Computed values

When neutral interstitial H in Ti$_2$Fe$_3$Sb$_2$ (R3m) (28-atom cell, from the pure elements) is calculated with rMS-RPBEl (remark: doubtful: it includes the strain energy of another functional's geometry), the defect formation energy is 0.99 eV.
We ran DFT (r2SCAN) on a neutral Al vacancy in BaSrAl4 (F-43m) (24-atom cell, from the pure elements) and found that its defect formation energy is 1.07 eV.
When the neutral Si vacancy (site 2 of 3) in Si$_7$C (I$\bar{4}$2m) (32-atom cell, Si-rich) is calculated with SCAN (remark: doubtful: it includes the strain energy of another functional's geometry), the defect formation energy is 3.64 eV.
When a neutral Hf-on-Zr antisite defect in Hf$_3$ZrNb$_2$N$_6$ (P$\bar{6}$m2) (48-atom cell, from the pure elements) is calculated with DFT (r2SCAN), the defect formation energy is 0.14 eV.